DFT results

Calculations on a vacancy on the O sublattice in SI₂O₆ [C2/c] (Wyckoff site 8f, x = 0.22, y = 0.49, z = 0.14, chemical potentials fixed by the decomposition phases) with r2SCAN+rVV10 with HSE06 band edges yield a charge-state 0 formation energy (EF at the VB maximum) of 0.66 eV, a charge-state -1 formation energy (EF at the VB maximum) of 2.75 eV and a charge-state -2 formation energy (EF at the VB maximum) of 5.32 eV.

With r2SCAN with HSE06 band edges, we obtain for F-site S in AuLiF₄ [C2/c] (Wyckoff position 8f (0.11, 0.1, 0.68)) a zero-phonon energy for hole capture at a centre of charge -1 of 3.12 eV, a Franck-Condon shift dFC for capture of a hole by a center of charge -1 of 0.76 eV, a mean energy of the phonons coupled to hole capture by a centre of charge -1 of 44 meV, a classical activation energy for non-radiative capture of a hole by the defect with charge -1 of 1.81 eV, a peak photon energy emitted if hole capture by the -1 charge state is radiative of 2.35 eV and a full width at half maximum of the emission band at room temperature for hole capture at charge -1 of 0.52 eV.

Calculations on a S antisite on the Sb site in SbPS₄ [P1̄] (Wyckoff site 2i, x = 0.14, y = 0.98, z = 0.34) with r2SCAN+rVV10 with HSE06 band edges yield a donor level (0/+1) above Ev of 0.81 eV, a donor level (0/+1) below Ec of 1.94 eV, an acceptor level (−1/0) above Ev of 0.83 eV and an acceptor level (−1/0) below Ec of 1.92 eV.

With r2SCAN meta-GGA, we obtain for a pair made of a vacancy on the W sublattice and W-site Mo in 2H-WSe₂ an acceptor level (−1/0) above Ev of 0.28 eV, a double acceptor level (−2/−1) above Ev of 0.71 eV and a triple acceptor level (−3/−2) above Ev of 1.14 eV.

Calculations on a pair made of Zr-site Y and Si-site P in zircon-type ZrSiO₄ with HSE06 hybrid DFT (remark: shallow levels aren't counted) yield a maximum stable defect charge q of 1 e and a most negative thermodynamically stable charge state of -2 e.

With HSE06 hybrid DFT, we obtain for a Sr₂GeF₈(201̄) slab [C2/m] (top layer F, then F and Sr, from the bulk band edges) an ionization potential (IP) of 10.75 eV.

Calculations on VIn₂F₆ [P2₁/c] with r2SCAN meta-GGA yield a volume per atom of 17.0 Å³ per atom.

With RPA+ on r2SCAN's orbitals, we obtain for Pt diffusing interstitially in SiC (3C, charge state 0) (remark: this method missed its lab check) a barrier to long-range migration in 3D of 2.25 eV.

Calculations on As on Sb's site in orthorhombic ZnSb [Pbca] with r2SCAN with HSE06 band edges (remark: further charges may be stable) yield a transition level (−2/0) above Ev of 0.60 eV and a transition level (−2/0) below Ec of 0.02 eV.

Calculations on a NbGdO₄(111̄) slab [C2/c] (top layer O, then Gd, from the bulk band edges) with HSE06 hybrid DFT yield a conduction band minimum below the vacuum level of 1.30 eV.

Calculations on a Sb antisite on the S site in chalcostibite CuSbS₂ [Pnma] (4c site (0.12, 0.25, 0.32)) with HSE06 hybrid DFT (remark: further charges may be stable) yield an acceptor level (−1/0) above Ev of 0.49 eV and an acceptor level (−1/0) below Ec of 1.13 eV.

Calculations on O-site As in baddeleyite-type HfO₂ (4e (0.43, 0.17, 0.66)) with HSE06 hybrid DFT (remark: further charges may be stable) yield a transition level (+1/+3) above Ev of 2.67 eV, a transition level (+1/+3) below Ec of 3.05 eV, a transition level (−1/+1) above Ev of 3.55 eV and a transition level (−1/+1) below Ec of 2.16 eV.